Computed values

LDA predicts that the tetragonal P42/nmc phase of HfO2 with Sr on 3.12% of the cation sublattice, 1.56% of O sites vacant for charge compensation and a further 1.56% vacant without compensation (σ = 0, single SQS configuration, Hf31SrO62) (remark: not checked against measurements; the tetragonal cell is distorted, and is tetragonal only on average) has a computed band gap (counting any defect levels) of 1.41 eV.
harmonic transition-state theory on rev-vdW-DF2 gives the reaction HCHO* → HCO* + H* on Ru(0001) precovered with 2.0 CH2CHCHCH2 per nm² (1.02 nm² cell) (remark: this method missed its lab check on clean surfaces' barriers; an adsorbed state may be short-lived) a log10 of the backward rate constant in s⁻¹ (300 °C, per site at unit coverages) of 8.3.
r²SCAN predicts that a nitrogen dangling bond with three Ga neighbours plus an added F atom, near the interface of Si3N4 grown on the polar faces of GaN (distance from interface 2 1.1 Å, within GaN, (000-1) N-face in contact with Si3N4) (remark: one site in one model; the site was built around H, so may be tight; a lower structure may be missing; a nearby site is lower; a lower state of another sort isn't counted; not checked against measurements) has a binding energy (positive if bound) relative to interstitial F 4.9 Å into the GaN (Fermi level at the VBM of GaN) of 2.14 eV.
HISS + transition-state theory with a kT/h prefactor predicts that a Si dangling bond (backed by three Si) near the interface of HfO2 on Si(001) (0.6 Å into the Si from interface 1, the upper (001) face of Si against HfO2, total charge -1, reaction: Si-H + H in a bond of the channel → bare Si + H2) (remark: one path at one site in one model; the same calculation in HSE06 missed its lab check) has a log10 of the zero-point-corrected forward rate per second (at 125 °C) of 1.0 and a log10 of the zero-point-corrected forward rate per second (at 400 °C) of 6.1.
HSE06 ΔSCF on r²SCAN+rVV10 geometries gives a surface Hf atom (bonded to 4 O and 2 F, and to N of the adsorbate; 0.9 Å below the adsorbate-free surface's top heavy atom) beside intact adsorbed SiMe3(NMe2) on fluorinated (001) surface of monoclinic HfO2 with a bridging F coverage of 7.6 nm⁻² (surface coverage 0.95 nm⁻²) (remark: its lab check passed, but had no case like this; one of several forms of this termination; the surface is metastable, as it has a lower form; its calibration, in a metal, may not carry over; less sure for a transition metal in a compound) a core-level Hf 4f7/2 binding energy (from the vacuum level of the adsorbate-free surface, calibrated to one measured line) of 22.70 eV.
LC-ωPBE-D3(BJ)/SMD//B3LYP-D4 with no outer waters gives the aqueous conversion of [Ti(NO3)(H2O)5]²⁺ (pentagonal bipyramidal, doublet, ligand bound by 2 O) to [Ti(NO3)(H2O)6]²⁺ (square antiprismatic, doublet, ligand bound by 2 O) (balanced by liquid water; ligand, in any protonation state: nitrate) (remark: not checked against measurements) a standard Gibbs energy change at 25 °C of 28.9 kJ/mol.
PBEsol gives O diffusion along the coincidence interface of Cu(111) with O-terminated α-quartz SiO2(0001) (4:1 supercell match, relative rotation 0°, with the strain (2.8% and 2.8%) applied to SiO2) (remark: the same calculation in r2SCAN missed its lab check; an idealized interface) a segregation energy from its most stable site in bulk Cu (negative if bound) of -1.29 eV.
r²SCAN predicts that a Zn atom (neighbours O at 1.98, 1.98 and 1.99 Å; H at 1.67 Å; nearest metal Zn at 3.15 Å; 1.67 Å from the defect) at an O vacancy with one H 2.4 Å away (charge -1; as H on metal; the missing O was bonded to 1 In, 1 Ga and 2 Zn; the metals nearest to the vacant site are In at 1.7 Å, In at 1.9 Å, Ga at 2.5 Å, In at 2.5 Å and In at 3.4 Å) in amorphous indium gallium zinc oxide with an atomic ratio of In:Ga:Zn = 3:2:1 (remark: such values missed their lab check; a learned potential made the glass; it may ionize in a larger cell; metals trap two of the electrons, and in HSE06 such forms are almost never as stable as charge +1) has a quadrupole coupling C_Q of ⁶⁷Zn of -12.9 MHz and a field-gradient asymmetry η of 0.25.
RPBE//r²SCAN+rVV10 predicts that the etch step (*O)Si(OH)3 + H2O(g) → *OH + Si(OH)4(g) (H2O breaking the last Si-O back bond, with a neighbouring group of the surface as the proton's relay; once the site has reacted with 2 H2O) on amorphous Si2N2O with 1.7 NH2, 3.4 OH and 3.4 NH per nm² (at the Si that starts bonded to O at 1.62, O at 1.63, O at 1.63 and O at 1.68 Å, whose 1.68 Å bond breaks, 1.18 nm² cell) (remark: not checked against measurements; one patch of a glass that a learned potential made; one site of one small amorphous model; the surface is metastable, as it has a lower form) has an adsorption energy before reaction (negative if bound) of -0.41 eV.
HSE06 predicts that fluorine substituting for oxygen in amorphous indium gallium zinc oxide (In:Ga:Zn = 2:3:1) (in place of an O atom that had two Ga neighbors at 1.85 and 2.02 Å and one In neighbor at 2.09 Å) (remark: a learned potential made the glass; not checked against measurements; one site in one model) has a Fermi level, counted upwards from the conduction band minimum, at which the ion takes two electrons and parts into a neutral O vacancy and a distant ion (charge +1) of 0.49 eV.
PBEsol gives the band of the skeletal bend at CH bonded to two C (the 3rd highest in wavenumber of 3 such; one mode per cell) at the reacting site after the step N-H* + SiPh(OMe)3 → N-SiPh(OMe)2* + MeOH on β-Si3N4(0001) covered with NH2 (6.0 nm⁻²) and NH (6.0 nm⁻²) (supercell cross-section 1.5 nm²) (remark: not checked against measurements; the product may have lower forms; less sure, as it couples to atoms that were held) an infrared intensity (per cell, field normal to the surface) of 0.0 km/mol.
r²SCAN+rVV10 gives wurtzite GaN alloyed with Mg and Sn at 8.33% and 8.33% of the cation sites, respectively (no applied stress, one quasirandom Ga40Mg4Sn4N48 supercell, lowest-energy route found for polarity inversion of 48 f.u., path unconstrained) a volume per cation site (at the transition state) of 23.97 Å³, a c/a ratio (at the transition state) of 1.638 and a computed band gap (at the transition state) of 1.63 eV.
HSE06-D3(BJ)//r²SCAN+rVV10 predicts that the ligand transfer O* + COF2 → O-COF* + F*, which hands F to a top Al atom (originally bonded to 3 O) on Al2O3(0001) (α phase, bare surface) (1.37 nm^2 surface supercell) (remark: not checked against measurements) has an adsorption energy before reaction (negative if bound) of -1.20 eV, a reaction energy (from the separated reactants to the product) of -2.09 eV and a reaction energy (from the separated reactants to the product, at the best site found) of -2.65 eV.
r²SCAN+rVV10 gives a monolayer of NbOCl2 isostructural with NbOI2 (-2% strain along the M–O chain axis only, halide-bridged axis clamped, geometry relaxed from a polar starting point) (remark: this method missed its lab check; it has no polar well) a polar displacement of the metals along the metal-oxygen chain axis of 0.000 Å.
HSE06 on r²SCAN geometries predicts that an O atom (bonded to 1 Ga and 3 Zn at 1.94 to 2.06 Å) in amorphous oxide of Ga and Zn in the atomic ratio 1:2 (quenched structure 3, no defects) (remark: such values missed their lab check; a learned potential made the glass) has a quadrupole coupling C_Q of ¹⁷O of -2.72 MHz.
DD-PBE0 on HSE06 geometries gives a magnesium substitutional (Mg_Ge) in germanium-I (at the measured lattice, charge -1, spin 1/2, about Cs symmetry, nucleus: Mg with 4 Ge at 2.51 to 2.57 Å, part of the defect, 2.57 Å from the atom with the most spin) (remark: not fully relaxed; probably depends on the cell's size; sensitive to the k-mesh; the isotropic part lacks core polarization) an isotropic ²⁵Mg hyperfine coupling a of 0.52 MHz and an axial ²⁵Mg hyperfine coupling b (A∥ = a + 2b) of -1.62 MHz.
ωB97M-V/SMD//B3LYP-D4 gives the aqueous cleavage of the Si-Si bond of Si(OH)-Si at a corner of a ten-atom cage cut from silicon and capped with H, as on a (111) face (a cluster model of silicon) by water (helped by NH3) (3 additional explicit water molecules, 1 M etchant, direct pathway without adduct formation) (remark: this method missed its lab check) a gas-phase electronic part of the Gibbs energy barrier at 25 °C of -21.9 kJ/mol, a continuum solvation part of the Gibbs energy barrier at 25 °C of 19.1 kJ/mol, a zero-point part of the Gibbs energy barrier at 25 °C of 2.0 kJ/mol, a thermal enthalpy part of the Gibbs energy barrier at 25 °C of -1.6 kJ/mol and an entropic (-TΔS) part of the Gibbs energy barrier at 25 °C of 59.8 kJ/mol.
rev-vdW-DF2 predicts that Si3H8 adsorbed on Si-terminated CoSi2(111) precovered with 0.7 iPr-dad per nm² (1.49 nm² cell, iPr-dad: 1,4-diisopropyl-1,4-diazabutadiene) (remark: this method missed its lab check on clean surfaces) has an adsorption energy (negative if bound) of -0.69 eV.
r²SCAN+rVV10//rev-vdW-DF2 predicts that MoO2Cl2* + SiI3* → MoO2Cl* + SiClI3* over the Si-terminated (10-11) surface of the hexagonal polymorph of MoSi2 (remark: the same calculation in rev-vdW-DF2 missed its lab check; the surface itself rearranges; an adsorbate has partly split; a lower path, on which other bonds change too, may exist) has an activation barrier from the separately adsorbed reactants of 2.60 eV.
r²SCAN+rVV10 gives the Mo/o-Hf0.5Zr0.5O2/Mo stack in short circuit ((001)-oriented Pca2_1 film, (110)-oriented metal) (8 cation planes thick, ordered alloy, bcc Mo strained to fit the film, abrupt single-domain model, polarization counted from cubic fluorite, with W in place of the metal of the electrode's first plane at its top interface, polarized away from the top interface, planes counted from the interface that the polarization points away from) (remark: not checked against measurements) a density of states at the Fermi level in cation plane 7 of 0.0082 per eV per cation and a density of states at the Fermi level in cation plane 8 of 0.15 per eV per cation.
HSE06 gives Li on Ga's site next to a vacancy of O in beta-Ga2O3 [C2/m] (charge -1, spin 1/2, on the O site with 3 Ga at a mean 1.91 Å and the Ga site with 6 O at a mean 2.00 Å, about C1 symmetry, nucleus: O with 3 Ga at 1.85 to 1.94 Å, 1.85 Å from the atom with the most spin) (remark: this charge is never the stable one) a net p spin on the atom (in its PAW sphere) of 0.046 electrons.
rev-vdW-DF2 predicts that the band of the O-H stretch of OH bonded to three La (2 modes per cell) at the reacting site before the step O-H* + SiMe3(NMe2) → O-SiMe3* + HNMe2 on hydroxylated h-La2O3(0001) (10.0 OH nm⁻²) (supercell cross-section 1.2 nm²) (remark: not checked against measurements; one of several forms of this termination) has an infrared intensity (per cell, field normal to the surface) of 11 km/mol.
r²SCAN gives the titanium–boron complex (Ti_Hf–B_Si) in hafnon (hafnium(IV) silicate) (lowest-energy configuration for each charge state) (remark: the pair may not be bound; not checked against measurements) a relaxation volume (charge -2, Fermi level at the valence band top) of -5.7 Å³ and a relaxation volume (charge -2, Fermi level at the conduction band bottom) of -13.6 Å³.
HSE06 at r²SCAN's lattice predicts that the vacancy–silicon complex (v_O–Si_Zr) in monoclinic zirconium(IV) oxide (charge 0, at a 3-fold site of O, C1 symmetry, atom: the defect's Si, with 3 O as neighbours) has a single-atom (Einstein) wavenumber (stiffest axis, with all other atoms held) of 497 cm-1.
PBEsol predicts that wurtzite Zn0.67Mg0.33O with Al on 8.33% of the cation sites and compensating vacancies on 4.17% of the cation sites (stress-free, one quasi-random Zn26Mg16Al4O48 cell, uniform polarization reversal through the layered hexagonal structure) has a spontaneous polarization (half the charge switched along c) of 75.3 μC/cm².
HSE06 gives the carbon–carbon complex (C_B–C_B) in boron nitride [F-43m] (charge -1, spin 1/2, about C1 symmetry, nucleus: B with 4 N at 1.47 to 1.58 Å, 2.86 Å from the atom with the most spin) (remark: this charge is never the stable one; in a test radical the isotropic part was over 25% off the all-electron value) a principal ¹¹B hyperfine value (smallest in size) of -5.80 MHz, a principal ¹¹B hyperfine value (middle in size) of -9.30 MHz, a principal ¹¹B hyperfine value (largest in size) of -11.7 MHz and a core-polarization part of the isotropic ¹¹B hyperfine coupling of 0.17 MHz.
r²SCAN with a full core hole predicts that an O atom (neighbours Ga at 1.82 Å (which has 4 O), Zn at 1.97 Å (4 O), Zn at 2.02 Å (5 O), Zn at 2.03 Å (5 O)) in amorphous indium gallium zinc oxide with an atomic ratio of In:Ga:Zn = 5:1:6 (defect-free quenched model 7 in its rearranged, lower-energy state, convolved with a 1 eV broadening function, energy axis calibrated on the observed ZnO peak) (remark: such values missed their lab check; a learned potential made the glass) has an onset of the O K-edge absorption (where the cross-section reaches 0.25 Mb) of 532.82 eV, a centroid of the O K-edge absorption (over 528 to 548 eV) of 538.51 eV and a peak energy of the O K-edge absorption (the only peak) of 536.2 eV.
HSE06 on r²SCAN geometries gives a Zn atom (bonded to 4 O; 3.58 Å from the defect) at an O vacancy (charge +2; the missing O was bonded to 2 In and 2 Zn; nearest metals In at 2.1 Å, In at 2.2 Å, Zn at 2.4 Å, Zn at 2.7 Å and Zn at 3.3 Å) in amorphous oxide of In and Zn in the atomic ratio 1:1 (remark: such values missed their lab check; a learned potential made the glass) a quadrupole coupling C_Q of ⁶⁷Zn of 24.7 MHz.
RPBE//rev-vdW-DF2 gives the loss of CO from adsorbed Ir(acac)(CO)2, giving Ir(acac)(CO)* and CO*, on Ir(100) (acac: acetylacetonate) (remark: this method puts whole depositions too far uphill) a reaction energy (each species adsorbed separately) of -0.72 eV.
r²SCAN-D4//ωB97X-D3(BJ) gives the reactant complex of the gas-phase protolysis CoCl2 + (CH3)2NNH2 → Co(CH3N(CH3)NH)Cl + HCl (spin multiplicity 4) (remark: not checked against measurements) an enthalpy at 298 K relative to the separated reactants of -135.3 kJ/mol.
r²SCAN predicts that Hf0.5Zr0.5O2 with the monoclinic P21/c structure, Pr acceptors on 18.8% of the cation sublattice, O-site vacancies (4.69%) providing charge compensation (σ = 0, single SQS configuration, Hf13Zr13Pr6O61) (remark: the monoclinic phase is strongly distorted) has a mean static permittivity (at fixed strain) of 20.1, a lowest principal static permittivity (at fixed strain) of 17.2, a middle principal static permittivity (at fixed strain) of 20.3 and a highest principal static permittivity (at fixed strain) of 22.8.
PBEsol on HSE06 geometries gives a vanadium atom occupying a silicon lattice site adjacent to a beryllium atom occupying a silicon lattice site in 4H-carborundum (4H polytype, charge -2, spin 1/2, on the hexagonal site of Si and the quasi-cubic site of Si, about Cs symmetry, nucleus: V with 4 C at 1.85 to 2.09 Å, part of the defect and with the most spin) (remark: not checked against measurements) a quadrupole coupling eQVzz/h of ⁵¹V of -5.01 MHz.